{"formula": "SiGe (F-43m) with In replacing 3.7% of the Si atoms (8.7×10²⁰ cm⁻³)", "case": "periodically doped ordered alloy, neutral impurities, r2SCAN cell parameters from before doping, excluding SOC", "xc": "LAK on r2SCAN geometries", "remark": "not checked against measurements; the Fermi level is uncertain", "valence band maximum relative to the Fermi level [eV]": 0.310, "E_CBM − EF [eV]": 1.197}
{"formula": "reaction AlH2(EtCp)* → AlH2* + (EtCp)* on Al/Ir-terminated IrAl(110)", "xc": "rev-vdW-DF2", "remark": "this method missed its lab check; a bond is so stretched that an adsorbate may be little more than its pieces; a pose with a barely broken bond is lower; the path may rise further; only an estimate, as no saddle converged", "transition-state energy relative to the adsorbed reactant [eV]": 0.03}
{"formula": "methylated amorphous SiO2 (a model of SiOCH), with 2.8 Si-CH3 and 1.4 OH per nm²", "case": "bis(dimethylamino)dimethylsilane adsorbed, 1.45 nm² cell, gas at 10 Pa", "xc": "transition-state theory on ωB97M-V//r2SCAN+rVV10", "remark": "not checked against measurements; one patch of a glass that a learned potential made; the slab may have a lower form", "base-10 logarithm of the equilibrium fractional coverage of the intact adsorbate at 250 °C, without reactions": -6.2}
{"formula": "crystalline GaAs (F-43m) containing 6.25 B_Ga impurities per hundred Ga sites (1.4×10²¹ cm⁻³)", "case": "neutral dopants in a periodic supercell, undoped r2SCAN lattice parameters, without SOC", "xc": "DFT-r2SCAN", "remark": "not checked against measurements", "CB velocity ratio (doped/undoped, corrected for zone folding, at the EF expected for 1 e⁻ per dopant)": 0.98, "spectral weight of the unfolded conduction band at the level corresponding to one electron per dopant [%]": 89, "B-projected weight of the conduction band at the EF expected for one electron per dopant [%]": 4.3, "site-projected conduction-band weight (replaced atom, before doping, at the level reached with one electron per dopant) [%]": 3.9}
{"formula": "CH2NH2 adsorbed on the Si-terminated TiSi(210) surface (b < c < a)", "xc": "optB88-vdW//rev-vdW-DF2", "remark": "the same calculation in rev-vdW-DF2 missed its lab check", "energy of formation from CH4(g), NH3(g) and H2(g) [eV]": 0.51}
{"formula": "gas-phase reaction Ir(iPr-amd)(chd) + H2 → IrH(chd) + HiPr-amd", "case": "chd: 1,3-cyclohexadiene, iPr-amd: N,N'-diisopropylacetamidinato", "xc": "PBE0-D3(BJ)", "magnitude of the imaginary vibrational frequency at the first-order saddle point [1/cm]": 1170, "d(H-H) of the breaking bond in the transition state [Å]": 1.100, "internuclear distance of the partially broken Ir-N bond in the activated complex [Å]": 2.259, "length of the incipient N-H bond at the first-order saddle point [Å]": 1.330, "length of the incipient Ir-H bond at the first-order saddle point [Å]": 1.728}
{"formula": "amorphous HfO2 film surface with an areal OH density of 6.7/nm²", "case": "reaction [C6H6N]* + MoCl5 → Cl* + [C6H6N]MoCl4 at a full inhibitor layer of aniline (bound by aniline + OH* → C6H6N* + H2O; 4.2 per nm²), 10 Pa gas pressure, 1.19 nm² cell", "xc": "transition-state theory on r2SCAN+rVV10", "remark": "not checked against measurements; from a constrained structure, not a true saddle; one patch of a glass that a learned potential made; the adsorbed precursor is ionized, so this holds only at about one per cell; with estimated vibrations", "Arrhenius activation energy of the surface reaction starting from the adsorbed state at 400 °C [eV]": 0.95, "log10 of the frequency factor for reaction of the adsorbed molecule in s⁻¹ at 400 °C": 11.0, "log10 of the rate constant from the adsorbed state in s⁻¹ at 400 °C": 3.9}
{"formula": "zinc-blende SiGe", "case": "silicon monovacancy paired with a hydrogen interstitial defect, an ordered alloy, charge 0, Cs symmetry, atom: the defect's H, with 1 Ge as neighbours", "xc": "DFT-r2SCAN", "remark": "a nearby empty level may soften the modes too much", "largest principal self-force constant with all other atoms frozen [eV/Å²]": 15.4, "middle eigenvalue of the on-site force-constant matrix with all other atoms held fixed [eV/Å²]": 1.15, "lowest eigenvalue of the single-atom Hessian (all other atoms frozen) [eV/Å²]": 1.02}
{"formula": "non-crystalline In–Ga–Zn oxide with [In]:[Ga]:[Zn] = 1:4:1", "case": "O vacancy holding one H (charge 0; as H on metal; the missing O was bonded to 1 In, 2 Ga and 1 Zn; nearest metals Ga at 1.8 Å, Zn at 2.1 Å, In at 2.3 Å, Ga at 2.5 Å and Ga at 3.5 Å)", "xc": "LAK on r2SCAN geometries", "remark": "not checked against measurements; a learned potential made the glass; it may ionize in a larger cell; this form is never the stable one in HSE06", "In, Ga and H hyperfine-induced ESR width (SD of the full spectrum about its centre) [mT]": 107.1, "square root of the second central moment of the full EPR spectrum due to In, Ga and H hyperfine interactions without the nucleus contributing most [mT]": 29.1, "normalized participation ratio of the spin density (~170-atom cell)": 0.038}
{"formula": "aqueous oxidation of the Si-H bond of Si(SiH3)3-H (a cluster model of silicon) by H2O2 with HCl", "case": "extra explicit H2O: 3, etchant: 1 M and preassociated, oxidation: single-step", "xc": "ωB97M-V/SMD//B3LYP-D4", "remark": "this method missed its lab check; probably too high, as this functional overestimates saddles with a long O-O bond", "Gibbs free energy barrier at 25 °C (largest rise from the reactants or any preceding minimum) [kJ mol⁻¹]": 139.1, "log10(k_Eyring/s⁻¹) per bond at 25 °C with 1 mol/L pre-associated etchant": -11.6}
{"formula": "AlH(CH3)2Br* + TiBr3* -> Al(CH3)2Br* + TiHBr3* on γ-TiAl(110) with Al termination", "xc": "harmonic transition-state theory on rev-vdW-DF2", "remark": "this method missed its lab check on barriers; a bond is so stretched that an adsorbate may be little more than its pieces; close to its periodic image, so may depend on the cell's size; the barrier may be far too high, as the path may not begin at the reactant's lowest pose; only an estimate, as no saddle converged", "log₁₀(k1/s⁻¹), forward step, per site with θ = 1 for each adsorbed reactant, T = 200 °C": 7.9, "log₁₀(k1/s⁻¹), forward step, per site with θ = 1 for each adsorbed reactant, T = 300 °C": 8.7, "log₁₀(k1/s⁻¹), forward step, per site with θ = 1 for each adsorbed reactant, T = 400 °C": 9.2}
{"formula": "the gas-phase dissociative electron attachment e⁻ + PH2(vinyl) → PH(vinyl) + H⁻", "xc": "CCSD(T)//ωB97X-D3(BJ)", "remark": "not checked against measurements", "reaction threshold energy from thermochemistry at 0 K [eV]": 2.52}
{"formula": "Mo(CO)6 adsorbed on hydroxylated wurtzite ZnO(10-10), with 3.0 terminal OH, 3.0 bridging OH and 3.0 H2O per nm²", "case": "coverage 0.75 per nm², intact", "xc": "rev-vdW-DF2//r2SCAN+rVV10", "remark": "not checked against measurements", "adsorption energy, negative when adsorption is favourable [eV]": -0.38}
{"formula": "pristine Mo(110) compared with an amorphous Si3N4 surface carrying 4.3 NH2 and 4.3 NH groups per nm²", "case": "initial uptake of MoCl5 after the inhibitor pyridine (100 Pa; a layer with a one-molecule gap in each cell wherever it stays), 10 Pa precursor partial pressure", "xc": "transition-state theory on optB88-vdW//r2SCAN+rVV10 (no better than guessing on published processes)", "remark": "r2SCAN+rVV10 missed its lab check on sticking probabilities; first steps on ideal surfaces, not a film's selectivity; one patch of a glass that a learned potential made; the slab has a lower form; this approach missed its lab check on selectivity; uptake on Mo(110) may be too high; uptake on Si3N4 may be too high", "log10 of the uptake rate ratio of Mo(110) to Si3N4 at 250 °C": 0.0, "log10 of the uptake rate ratio of Mo(110) to Si3N4 at 400 °C": 0.0}
{"formula": "the gas-phase dissociative ionization e⁻ + C4F10 → n-C4F9 + F⁺ + 2 e⁻", "case": "parent molecule: decafluorobutane", "xc": "ωB97M-V//ωB97X-D3(BJ)", "reaction threshold energy from thermochemistry at 0 K [eV]": 22.74}
{"formula": "the gas-phase reaction Hf(OEt)4 + HF → HfF(OEt)3 + EtOH", "xc": "transition-state theory on r2SCAN-D4//PBE0-D3(BJ)", "remark": "not checked against measurements; the saddle lies below the separated products; the reactants first form a complex; the barrier from the reactants' complex may be much higher", "log10 of the pseudo-first-order rate constant in s⁻¹ at 100 Pa of co-reactant and 300 °C": 6.1, "log10 of the pseudo-first-order rate constant in s⁻¹ at 100 Pa of co-reactant and 400 °C": 5.4}